Q: What does DFT-PBEsol give for the (110) surface of tetragonal MgHfN2 [No. 122] (8.6 Å film)?
A: The electron affinity is 2.7 eV.

Task: estimate the DFT-r2SCAN result for triclinic GaAl4AsSb4 [No. 1] (remark: doubtful).
Answer: electron effective mass 0.18 m_e

Task: estimate the DFT (LDA) result for the (101) surface of ε-titanium dihydride (10.2 Å film).
Answer: electronic density of states near the Fermi level (within about 0.2 eV) 0.600 states/eV per atom

Q: What does DFT-PBE give for the (001) surface of face-centered cubic elemental silver (12.2 Å film) (remark: doubtful: it includes the strain energy of another functional's geometry)?
A: The surface energy is 0.9 J m-2.
When Ag (Fm-3m) is measured, the mean surface energy is 1.14 J/m².

Q: What does DFT-PBEsol give for Sc3In2GaN6 [C2/m] (remark: doubtful: it includes the strain energy of another functional's geometry)?
A: The ScInN2–ScGaN2 mixing energy (P4/mmm endmembers as reference) is 3.586 meV per atom.

Task: estimate the DFT-PBEsol result for the (11-20) surface of CdHgS2 [R3m] (6.3 Å film).
Answer: E_vac − E_VBM 5.8 eV

Task: estimate the DFT-r2SCAN result for Pb4SiGe [P4/mmm].
Answer: electronic density of states near the Fermi level (within about 0.4 eV) 0.368 states/eV per atom

Task: estimate the DFT-r2SCAN result for the (0001) surface of hexagonal niobium disilicide (11.0 Å film) (remark: doubtful: it includes the strain energy of another functional's geometry).
Answer: surface energy 2.4 J m-2

Q: What does DFT-PBEsol give for the (001) surface of rutile-type zirconium oxide (4.9 Å film)?
A: The electron affinity is 2.2 eV.
As measured, ZrO2 (phase not stated) has an electron affinity of 2.07 eV.

Task: estimate the PBE+D3(BJ) result for a sheet of monoclinic Sn5ZnO6 [No. 6] (2 layers).
Answer: directional harmonic mean hole mass ⟨1/mh*⟩⁻¹ 1.568 m_e

Q: What does PBE+D3(BJ) give for In substituting for Si (site 2 of 2) in Si3CO8 [C2] (1 in 12) (remark: doubtful: it includes the strain energy of another functional's geometry)?
A: The substitution energy E_sub is 6.2 eV.

Task: estimate the optB88-vdW result for monoclinic Nb2CN [No. 6].
Answer: electronic density of states near the Fermi level (within about 0.4 eV) 0.374 states/eV per atom

Task: estimate the DFT (LDA) result for the (0001) surface of corundum-type indium sesquioxide (7.2 Å film).
Answer: E_vac − E_VBM 6.9 eV
In the lab, In2O3 (Ia-3) shows an ionisation energy of 8.15 eV.

Q: What does DFT-PBEsol give for cubic ZnCd3O4 [No. 221]?
A: The E_form is -1.1 eV per atom.

Q: What does DFT-r2SCAN give for a neutral boron self-interstitial in cubic calcium boride (CaB6) [No. 221] (56-atom cell, B-rich)?
A: The formation energy is 3.7 eV.

Task: estimate the PET-MAD-S 1.6+D3(BJ) (machine-learned potential) result for the (010) surface of orthorhombic In4GaAs5 [No. 44] (10.8 Å film).
Answer: surface energy 0.7 J m-2

Task: estimate the DFT-PBEsol result for yttrium incorporated on the strontium sublattice in rhombohedral SrNb3O6 [No. 160] (1 in 7).
Answer: electronic density of states near the Fermi level (within about 0.4 eV) 0.438 states/eV per atom

Task: estimate the DFT-PBEsol result for a neutral Cd interstitial in wurtzite CdO [P63mc] (36-atom cell).
Answer: maximum host-atom displacement Δr_max 0.363 Å

Task: estimate the DFT-PBEsol result for the (010) surface of orthorhombic W2Si3Ge [No. 38] (4.6 Å film).
Answer: surface energy 2.3 J m-2

Task: estimate the r2SCAN+rVV10 result for bismuth incorporated on the molybdenum sublattice (site 2 of 3) in a sheet of TaMo3Se8 (1 in 9).
Answer: electron work function 5.4 eV

Q: What does rVV10 give for boron incorporated on the carbon sublattice in trigonal Si2CGe [No. 156] (1 in 9)?
A: The electronic density of states near the Fermi level (within about 0.4 eV) is 0.188 states/eV per atom.

Q: What does DFT-PBEsol give for the (001) surface of monoclinic LiScTe4 [No. 14] (3.5 Å film)?
A: The E_vac − E_VBM is 4.7 eV.

Q: What does DFT (LDA) give for the (110) surface of orthorhombic Na2Mg2SbAs [No. 51] (4.5 Å film)?
A: The electron affinity is 3.0 eV.

Q: What does PBE+D3(BJ) give for a sheet of hexagonal tantalum(IV) selenide (TaSe2) [No. 194] (3 layers)?
A: The electronic density of states near the Fermi level (within about 0.2 eV) is 0.803 states/eV per atom.